Simulation summary

Compound, Space group, Method, Volume per atom [Å³/atom]
RbInClBr, No. 99, DFT (PBEsol), 29.6
Hf2WTiO8, C2/m, PET-MAD-S 1.6 (machine-learned potential), 11.8